| Crystal | Symmetry | Case | Functional | net magnetic moment μ [μ_B/atom] |
|---|---|---|---|---|
| VZrPt<sub>2</sub>S<sub>8</sub> (vanadium zirconium platinum sulfide) | P3m1 | at 0.5 GPa | LDA | 0.1 |